{"formula": "Ta4Nb4Ru", "sg": "C2/m", "xc": "r2SCAN meta-GGA", "ΔEf [eV/atom]": -0.16}
{"formula": "CaMoN₂", "sg": "No. 194", "xc": "r2SCAN meta-GGA", "ΔEf [eV/atom]": -1.08}